[DFT-r2SCAN] Tutton salt Rb2Zn(SeO4)2·6H2O: rubidium 4p occupation number per atom = 6.0, centre of gravity of the occupied Rb 4p states with respect to the top of the valence band = -8.11 eV, zinc 3d occupation number per atom = 10, centre of gravity of the occupied Zn 3d states with respect to the top of the valence band = -3.17 eV, hydrogen 1s occupation number per atom = 0.4, centre of gravity of the occupied H 1s states with respect to the top of the valence band = -6.62 eV
[DFT-r2SCAN] N3 Na2 Np1 (C2/m): neptunium 6d occupation number per atom = 2.1, centre of gravity of the occupied Np 6d states with respect to the top of the valence band = -3.27 eV, neptunium 5f occupation number per atom = 3.8, centre of gravity of the occupied Np 5f states with respect to the top of the valence band = -1.69 eV, nitrogen 2p occupation number per atom = 3.8, centre of gravity of the occupied N 2p states with respect to the top of the valence band = -2.22 eV
[DFT-r2SCAN] Ag1 Ga1 Mg2 (P4/mmm): silver 4d occupation number per atom = 9.9, occupied Ag 4d band center relative to the Fermi level = -5.51 eV, gallium 4s occupation number per atom = 1.6, occupied Ga 4s band center relative to the Fermi level = -6.20 eV, gallium 4p occupation number per atom = 3.2, occupied Ga 4p band center relative to the Fermi level = -2.88 eV
[DFT-r2SCAN] Lu5 Sn3 (P6_3/mcm): lutetium 5d occupation number per atom = 2.1, occupied Lu 5d band center relative to the Fermi level = -2.09 eV, lutetium 4f occupation number per atom = 14, occupied Lu 4f band center relative to the Fermi level = -5.32 eV, tin 5s occupation number per atom = 1.3, occupied Sn 5s band center relative to the Fermi level = -7.83 eV
[r2SCAN+U] Cr1 O6 Pd1 Ta1 (P4_2nm): oxygen 2p occupation number per atom = 4.9, centre of gravity of the occupied O 2p states with respect to the top of the valence band = -3.63 eV
[r2SCAN+rVV10] CsTl2PBr6 (R3m): bromine 4p occupation number per atom = 5.3, centre of gravity of the occupied Br 4p states with respect to the top of the valence band = -2.03 eV
[DFT-r2SCAN] Mo5 V4 W1 (P4/mmm): vanadium 3d occupation number per atom = 3.9, occupied V 3d band center relative to the Fermi level = -1.65 eV, tungsten 5d occupation number per atom = 4.9, occupied W 5d band center relative to the Fermi level = -2.86 eV, molybdenum 4d occupation number per atom = 5.3, occupied Mo 4d band center relative to the Fermi level = -2.29 eV
[DFT-r2SCAN] Hg4 Li1 Mg1 Sc2 (R-3m): scandium 3d occupation number per atom = 2.3, occupied Sc 3d band center relative to the Fermi level = -1.68 eV, mercury 5d occupation number per atom = 9.9, occupied Hg 5d band center relative to the Fermi level = -7.83 eV
[r2SCAN+rVV10] K2 Np2 Pu1 Se6 (C2/m): potassium 3p occupation number per atom = 6.0, occupied K 3p band center relative to the Fermi level = -14.08 eV, neptunium 6d occupation number per atom = 2.0, neptunium 5f occupation number per atom = 4.1, occupied Np 5f band center relative to the Fermi level = -0.78 eV, plutonium 6d occupation number per atom = 2.2
[DFT-r2SCAN] Au8 Sn1 Zn2 (C2/m): tin 5p occupation number per atom = 2.9, occupied Sn 5p band center relative to the Fermi level = -4.11 eV
[DFT-r2SCAN] Li2ReF6 (P42/mnm): rhenium 5d occupation number per atom = 4.3, centre of gravity of the occupied Re 5d states with respect to the top of the valence band = -3.52 eV, fluorine 2p occupation number per atom = 5.6, centre of gravity of the occupied F 2p states with respect to the top of the valence band = -5.26 eV
[r2SCAN+rVV10] Ca2As (I4/mmm): arsenic 4s occupation number per atom = 1.8, occupied As 4s band center relative to the Fermi level = -10.69 eV, arsenic 4p occupation number per atom = 5.0, occupied As 4p band center relative to the Fermi level = -2.63 eV
[DFT-r2SCAN] Au1 C2 Sc4 Si1 (P-6m2): scandium 3d occupation number per atom = 1.8, gold 5d occupation number per atom = 9.7, occupied Au 5d band center relative to the Fermi level = -5.20 eV, silicon 3p occupation number per atom = 3.0, occupied Si 3p band center relative to the Fermi level = -2.07 eV, carbon 2p occupation number per atom = 3.5
[DFT-r2SCAN] Mn1 Ni1 Pt1 Ta1 (Pmmm): tantalum 5d occupation number per atom = 4.1, occupied Ta 5d band center relative to the Fermi level = -3.36 eV, manganese 3d occupation number per atom = 5.8, occupied Mn 3d band center relative to the Fermi level = -2.53 eV, nickel 3d occupation number per atom = 8.8, occupied Ni 3d band center relative to the Fermi level = -2.32 eV
[DFT-r2SCAN] B4 Ni1 Sc1 (Pbam): scandium 3d occupation number per atom = 1.8, occupied Sc 3d band center relative to the Fermi level = -3.67 eV, nickel 3d occupation number per atom = 8.6, occupied Ni 3d band center relative to the Fermi level = -3.15 eV, boron 2p occupation number per atom = 2.6, occupied B 2p band center relative to the Fermi level = -5.09 eV
[DFT-r2SCAN] Pt4 Sc1 Si2 Y1 (Amm2): yttrium 4d occupation number per atom = 2.3, occupied Y 4d band center relative to the Fermi level = -3.15 eV, scandium 3d occupation number per atom = 1.8, occupied Sc 3d band center relative to the Fermi level = -2.48 eV, platinum 5d occupation number per atom = 9.0, occupied Pt 5d band center relative to the Fermi level = -3.93 eV
[DFT-r2SCAN] CsPt2B2 (C2/m): cesium 5p occupation number per atom = 6.0, occupied Cs 5p band center relative to the Fermi level = -10.48 eV, platinum 5d occupation number per atom = 8.8, occupied Pt 5d band center relative to the Fermi level = -4.36 eV, boron 2p occupation number per atom = 2.6, occupied B 2p band center relative to the Fermi level = -4.92 eV
[DFT-r2SCAN] Ir1 Pd4 Sc5 (P4/mmm): scandium 3d occupation number per atom = 1.8, occupied Sc 3d band center relative to the Fermi level = -2.64 eV, iridium 5d occupation number per atom = 8.1, occupied Ir 5d band center relative to the Fermi level = -3.17 eV, palladium 4d occupation number per atom = 9.3, occupied Pd 4d band center relative to the Fermi level = -3.73 eV
[DFT-r2SCAN] Cu1 Mg17 Zn11 (Cm): copper 3d occupation number per atom = 9.8, occupied Cu 3d band center relative to the Fermi level = -3.32 eV, zinc 3d occupation number per atom = 10, occupied Zn 3d band center relative to the Fermi level = -7.68 eV
[r2SCAN+rVV10] P1 S2 (C2): phosphorus 3p occupation number per atom = 2.9, sulfur 3p occupation number per atom = 4.3, centre of gravity of the occupied S 3p states with respect to the top of the valence band = -3.25 eV
[DFT-r2SCAN] Ca1 Cu3 P2 (C2/m): copper 3d occupation number per atom = 9.7, occupied Cu 3d band center relative to the Fermi level = -3.64 eV, phosphorus 3p occupation number per atom = 4.4, occupied P 3p band center relative to the Fermi level = -4.35 eV
[r2SCAN+rVV10] Ca1 Pb2 Se4 Sn1 (P2/m): selenium 4p occupation number per atom = 4.8, centre of gravity of the occupied Se 4p states with respect to the top of the valence band = -3.08 eV
[DFT-r2SCAN] Mg14GaBi (P-6m2): gallium 4s occupation number per atom = 1.8, occupied Ga 4s band center relative to the Fermi level = -6.02 eV, gallium 4p occupation number per atom = 3.5, occupied Ga 4p band center relative to the Fermi level = -2.60 eV, bismuth 6s occupation number per atom = 1.9, occupied Bi 6s band center relative to the Fermi level = -11.53 eV
[r2SCAN+U] Ba2 O10 P2 Pu1 (C2/m): barium 5p occupation number per atom = 5.9, centre of gravity of the occupied Ba 5p states with respect to the top of the valence band = -10.21 eV, plutonium 6d occupation number per atom = 1.6, centre of gravity of the occupied Pu 6d states with respect to the top of the valence band = -3.90 eV, plutonium 5f occupation number per atom = 4.8, centre of gravity of the occupied Pu 5f states with respect to the top of the valence band = -1.87 eV
[DFT-r2SCAN] Co2 Er5 Te2 (Cmcm): erbium 5d occupation number per atom = 2.1, occupied Er 5d band center relative to the Fermi level = -2.15 eV, cobalt 3d occupation number per atom = 7.9, occupied Co 3d band center relative to the Fermi level = -1.93 eV, tellurium 5s occupation number per atom = 1.7, occupied Te 5s band center relative to the Fermi level = -12.37 eV
[r2SCAN+rVV10] C5H8NO4Tl (P2_1): thallium 6s occupation number per atom = 1.9, centre of gravity of the occupied Tl 6s states with respect to the top of the valence band = -2.63 eV, thallium 6p occupation number per atom = 0.6, centre of gravity of the occupied Tl 6p states with respect to the top of the valence band = -2.86 eV, carbon 2p occupation number per atom = 2.5, centre of gravity of the occupied C 2p states with respect to the top of the valence band = -5.64 eV
[r2SCAN+rVV10] C12H8Cl2CoN4S2 (P-1): cobalt 3d occupation number per atom = 7.4, centre of gravity of the occupied Co 3d states with respect to the top of the valence band = -1.95 eV, carbon 2p occupation number per atom = 2.4, centre of gravity of the occupied C 2p states with respect to the top of the valence band = -6.01 eV, nitrogen 2p occupation number per atom = 3.5, centre of gravity of the occupied N 2p states with respect to the top of the valence band = -5.27 eV
[DFT-r2SCAN] Sc6ZnGa5 (Cmmm): gallium 4p occupation number per atom = 2.5, occupied Ga 4p band center relative to the Fermi level = -2.63 eV
[DFT-r2SCAN] Cr1 Ni5 Pt6 (Immm): chromium 3d occupation number per atom = 4.9, occupied Cr 3d band center relative to the Fermi level = -2.40 eV, nickel 3d occupation number per atom = 8.7, occupied Ni 3d band center relative to the Fermi level = -2.03 eV, platinum 5d occupation number per atom = 9.0, occupied Pt 5d band center relative to the Fermi level = -3.83 eV
[r2SCAN+rVV10] Ce1 Na2 S6 Sr3 (C2/m): cerium 5d occupation number per atom = 2.1, cerium 4f occupation number per atom = 1.0, centre of gravity of the occupied Ce 4f states with respect to the top of the valence band = -0.52 eV, sulfur 3p occupation number per atom = 5.1, centre of gravity of the occupied S 3p states with respect to the top of the valence band = -1.00 eV
[r2SCAN+rVV10] Al1 Ba2 Sn1 Te5 (Cmc2_1): tellurium 5s occupation number per atom = 1.8, occupied Te 5s band center relative to the Fermi level = -10.67 eV, tellurium 5p occupation number per atom = 4.8, occupied Te 5p band center relative to the Fermi level = -2.03 eV
[DFT-r2SCAN] Ba2ScSnO6 (Fm-3m): tin 5p occupation number per atom = 0.9, occupied Sn 5p band center relative to the Fermi level = -3.36 eV, oxygen 2p occupation number per atom = 5.1, occupied O 2p band center relative to the Fermi level = -1.54 eV